Calculated properties

La6GeP4 (space group Cmcm) by r2SCAN+rVV10 -> E_hull 3 meV atom⁻¹, total DOS at the Fermi energy 0.31 per eV per atom, bare electronic specific heat coefficient γ 8.0 mJ/(mol K²)
Sr5BiAs2 (space group I4/mcm) by r2SCAN+rVV10 -> E_hull 0.0 meV atom⁻¹, E_coh per atom 3.55 eV per atom, SOC-corrected formation energy -1.246 eV per atom
CuPt2Mn (space group P4/mmm, #123) by r²SCAN -> E_hull 19 meV atom⁻¹, total DOS at the Fermi energy 0.34 per eV per atom, bare electronic specific heat coefficient γ 3.20 mJ/(mol K²)
Al4Fe5Si (space group P4/mmm, #123) by r²SCAN -> E_hull 28 meV atom⁻¹, total DOS at the Fermi energy 0.39 per eV per atom, bare electronic specific heat coefficient γ 9.2 mJ/(mol K²), density 5.71 g cm⁻³
CeGeOS2 (space group P21/m, #11) by r²SCAN -> E_hull 46 meV atom⁻¹, E_coh per atom 5.18 eV per atom, total DOS at the Fermi energy 0.21 per eV per atom, bare electronic specific heat coefficient γ 2.45 mJ/(mol K²), density 5.30 g cm⁻³
C13H5Cl4N2S (space group P-1) by r2SCAN+rVV10 -> E_hull 307 meV atom⁻¹, E_coh per atom 5.15 eV per atom
La6CSb2 (space group Fm-3m, #225) by r2SCAN+rVV10 -> E_hull 92 meV atom⁻¹, E_coh per atom 5.01 eV per atom, total DOS at the Fermi energy 0.99 per eV per atom, bare electronic specific heat coefficient γ 21.06 mJ/(mol K²), SOC-corrected formation energy -0.708 eV per atom
KMo2O2Cl7 (space group C2/c) by r2SCAN+U+rVV10 -> E_hull 7 meV atom⁻¹
Mn8Ta3Ti (space group P3m1, #156) by r²SCAN -> E_hull 3 meV atom⁻¹
ReBa3N4 (space group Pmn21, #31) by r²SCAN -> E_hull 99 meV atom⁻¹, E_coh per atom 4.98 eV per atom, density 6.00 g cm⁻³, SOC-corrected formation energy -0.866 eV per atom
TiCo2Zn (space group P4/mmm) by r²SCAN -> E_hull 13 meV atom⁻¹
YLa4N4 (space group C2/m, #12) by r²SCAN -> E_hull 39 meV atom⁻¹, E_coh per atom 5.77 eV per atom, total DOS at the Fermi energy 0.36 per eV per atom, bare electronic specific heat coefficient γ 7.74 mJ/(mol K²)
V3Ga2Al (space group Cmmm) by r²SCAN -> E_hull 9 meV atom⁻¹
BiNa2Cl6 (space group C2/m, #12) by r2SCAN+rVV10 -> E_hull 60 meV atom⁻¹, E_coh per atom 2.87 eV per atom, density 3.24 g cm⁻³, SOC-corrected formation energy -1.418 eV per atom
Ti3AtCl7 (space group P1) by r2SCAN+U+rVV10 -> E_hull 8 meV atom⁻¹, density 3.40 g cm⁻³, SOC-corrected formation energy -1.700 eV per atom
SnGaIn4 (space group P4/mmm, #123) by r²SCAN -> E_hull 105 meV atom⁻¹
TaSe4Cl6 (space group P-1, #2) by r2SCAN+rVV10 -> E_hull 36 meV atom⁻¹, E_coh per atom 3.40 eV per atom, density 3.87 g cm⁻³, SOC-corrected formation energy -0.939 eV per atom
Sn2Au2CeBa (space group P-3m1, #164) by r²SCAN -> E_hull 5 meV atom⁻¹
AgPd6Ni (space group P4/mmm, #123) by r²SCAN -> E_hull 24 meV atom⁻¹
Ca5P3 (space group Pnma, #62) by r2SCAN+rVV10 -> E_hull 9 meV atom⁻¹, E_coh per atom 3.99 eV per atom, density 2.47 g cm⁻³
SnInRh4Ba2 (space group P-3m1, #164) by r²SCAN -> E_hull 10 meV atom⁻¹
FeCoCa3O6 (space group R-3c, #167) by r2SCAN+U -> E_hull 0.0 meV atom⁻¹, density 4.45 g cm⁻³
In8Y (space group I4/mmm, #139) by r²SCAN -> E_hull 92 meV atom⁻¹
SnGaIn14 (space group P4/mmm, #123) by r²SCAN -> E_hull 50 meV atom⁻¹
Ba12P5N2 (space group C2/m) by r2SCAN+rVV10 -> E_hull 53 meV atom⁻¹, E_coh per atom 3.82 eV per atom
ZnCuK2F6 (space group P4/mbm, #127) by r2SCAN+U -> E_hull 1 meV atom⁻¹, density 4.02 g cm⁻³
Ti2La3Sr2O10 (space group Pm, #6) by r2SCAN+U -> E_hull 37 meV atom⁻¹, density 5.98 g cm⁻³
GaIn15Mg4 (space group P4/mmm, #123) by r²SCAN -> E_hull 38 meV atom⁻¹
NbI3 (space group C2/c, #15) by r2SCAN+rVV10 -> E_hull 39 meV atom⁻¹, E_coh per atom 3.38 eV per atom, density 5.41 g cm⁻³, SOC-corrected formation energy -0.577 eV per atom
In3Ga (space group Cmcm) by r²SCAN -> E_hull 62 meV atom⁻¹
Np3CeNa4N8 (space group R-3m, #166) by r²SCAN -> E_hull 15 meV atom⁻¹
PdCu3K4F12 (space group P42/mmc, #131) by r2SCAN+U -> E_hull 15 meV atom⁻¹, density 4.10 g cm⁻³